When the (302) surface of BaNd2S4 [Pnma] is calculated with r²SCAN+rVV10, the surface formation energy is 0.83 J/m2.
We ran r2SCAN on A15 V3Co (310) (spin-restricted) and found that its surface formation energy is 3.29 J/m2.
When Bi4O3(BO3)2 (10-1) [P2_1/c] is calculated with r2SCAN, the surface formation energy is 0.54 J/m2.
When the (113) surface of CeZrIn6 [P4/mmm] is calculated with r²SCAN+rVV10, the surface formation energy is 1.00 J/m2.
When SrCu9Sn4 (103) [I4/mcm] is calculated with r2SCAN, the surface formation energy is 1.04 J/m2.
When the (010) surface of RbLaSiS4 [Pnma] is calculated with r2SCAN, the surface formation energy is 0.30 J/m2.
We ran r2SCAN on HgTeO3 (10-1) [P-1] and found that its surface formation energy is 0.23 J/m2.
We ran LDA on Ca3Ga3N5 (-111) [P-1] and found that its surface formation energy is 1.28 J/m2.
When tetragonal Mn2B (312) [I4/mcm] is calculated with r2SCAN, the surface formation energy is 2.61 J/m2.
When ordered CdTe0.8Se0.2 (11-21) [P3m1] is calculated with r²SCAN+rVV10, the surface formation energy is 0.38 J/m2.
We ran r²SCAN+U+rVV10 on CaMo2O4 (211) [Fd-3m] (remark: may be polar) and found that its surface formation energy is 1.81 J/m2.
We ran PBEsol on LiRhIn2 (111) [Fm-3m] (alternate slab termination) and found that its surface formation energy is 1.01 J/m2.
When BaLa2O4 (111) [Fd-3m] is calculated with r2SCAN (remark: perhaps lowered by a distortion), the surface formation energy is 0.87 J/m2.
When Nd2ScSi2 (001) [P4/mbm] is calculated with r2SCAN, the surface formation energy is 1.45 J/m2.
When the (10-1) surface of Mg3VO4 [P2/c] is calculated with r²SCAN+U, the surface formation energy is 1.19 J/m2.
When the (013) surface of Mg8PdPt2 [Immm] is calculated with r2SCAN, the surface formation energy is 1.02 J/m2.
We ran r2SCAN on GdFe4B (21-30) [P6/mmm] and found that its surface formation energy is 2.22 J/m2.
When Ba3Lu4O9 (10-17) [R3] is calculated with r²SCAN+rVV10, the surface formation energy is 1.30 J/m2.
When Li2In2SiS6 (010) [Cc] is calculated with r²SCAN+rVV10, the surface formation energy is 0.55 J/m2.
When Ag2GaBS4 (121) [I-4] is calculated with r2SCAN, the surface formation energy is 0.53 J/m2.
When Ni2TaAl (111) [Fm-3m] (spin-restricted) is calculated with r2SCAN, the surface formation energy is 2.31 J/m2.
When Ga11WSe30 (-121) [P1] is calculated with r²SCAN+rVV10 (remark: may be polar), the surface formation energy is 0.23 J/m2.
We ran r²SCAN+rVV10 on clinopyroxene ZnSiO3 (010) [C2/c] and found that its surface formation energy is 1.01 J/m2.
When the (102) surface of CuBe2GaSe4 [I-42m] is calculated with r²SCAN+rVV10, the surface formation energy is 0.63 J/m2.